First-principles data

Compound	Space group	Case	Method	Remark	Result
GeSi₅N₈	Pm	-1.2% isotropic strain within the (100) plane	r2SCAN	without LO-TO splitting	ω_max(Γ) 1081 cm⁻¹
In₅GaP₂Sb₄	Cm	-2% isotropic strain within the (001) plane	PBE	-	computed band gap 0.00 eV